We ran r2SCAN+D3(BJ) on InAlSe3 in Cmc21, #36 and found that its volume is 25.6 Å³/atom. We ran r²SCAN on a V_Mn⁰ center (site 1 of 2) in MgMn2SnO6 in R3, #146 (relative to the pure elements, supercell of 40 atoms) and found that its E_f is 3.98 eV. We ran optB86b-vdW on Ti3Fe2Pd in P4/mmm, #123 and found that its density of electronic states g(E) within roughly 0.2 eV on either side of the Fermi level is 0.701 states/eV per atom. We ran GGA-PBEsol on CsBaIrH6 in F-43m, #216 and found that its enthalpy of formation is -0.53 eV atom⁻¹. When a neutral Al vacancy (site 4 of 5) in ZnGa3Al12 in P4/mmm (32-atom cell, from the pure elements) is calculated with r²SCAN (remark: doubtful), the E_f is 0.25 eV. We ran LMBJ on a P_S center in Sn2TeS6 in P-31m, #162 (substitution level 1/18) and found that its calculated maximum gap around the Fermi energy is 1.131 eV and its calculated energy of the lowest unoccupied state relative to the highest occupied state is 0.000 eV. We ran MACE-MPA-0 (machine-learned potential) on a Hg_Ga center in Sr5Au2Ga in Fmmm, #69 (substitution level 1/4) and found that its ΔE_sub is -0.38 eV. We ran r²SCAN on a Cd_Zn center (site 2 of 3) in Ca6Zn5Ga in C2/m, #12 (substitution level 1/15) and found that its density of electronic states g(E) within roughly 0.4 eV on either side of the Fermi level is 0.563 states/eV per atom. We ran r2SCAN+SOC on an Au_Zr⁰ center in Heusler ZrAu2In (relative to the pure elements, supercell of 32 atoms) (remark: doubtful: it includes the strain energy of another functional's geometry) and found that its E_f is 2.25 eV. We ran HSE on Rb2KRhCl6 in P-3m1 (remark: doubtful) and found that its orientationally averaged effective hole mass (harmonic average) is 5.139 m0. We ran r²SCAN on HfNiSi2 in P4/nmm, #129 and found that its density of electronic states g(E) within roughly 0.2 eV on either side of the Fermi level is 0.556 states/eV per atom. When a V_Zn⁰ center (5-fold site) in La2PtZn3Ga4 in P-4m2, #115 (40 atoms/cell) is calculated with GGA-PBEsol, the density of electronic states g(E) within roughly 0.4 eV on either side of the Fermi level is 0.496 states/eV per atom.